Q: What does DFT-HSE06 give for trigonal In2AsSeBr (P3m1)?
A: The cell volume per atom is 30.4 Å3/atom.

Task: estimate the DFT-r2SCAN result for orthorhombic PtYCa2 (Cmcm).
Answer: maximum magnetic moment on an individual atom 0.11 μB, magnetization 0.08 T and absolute DOS spin polarization at E_F 39 %

Task: estimate the DFT-r2SCAN result for orthorhombic GaY3O6 (Cmc21).
Answer: clamped-ion permittivity ε_∞ computed with the r2SCAN functional 3.84

Q: What does r2SCAN, for the best-conducting or the mean polarisation give for ScIrSn4 (P4/nbm)?
A: The energy of the lowest-lying plasmon mode for the most conducting or the mean polarization is 15.42 eV.

Task: estimate the DFT-r2SCAN result for tetragonal AlCuLi2Si2 (P-4m2).
Answer: magnetic moment 0.00 μ_B/atom

Task: estimate the DFT-r2SCAN result for BaTeS2 (P-421m).
Answer: clamped-ion permittivity ε_∞ computed with the r2SCAN functional 7.80

Task: estimate the r2SCAN+rVV10 result for Fr2SnBi2 (Cccm).
Answer: magnetic moment 0.00 μ_B/atom

Q: What does r2SCAN+rVV10 give for rhombohedral WPb2CaO6 (R3)?
A: The formation enthalpy is -2.22 eV/atom.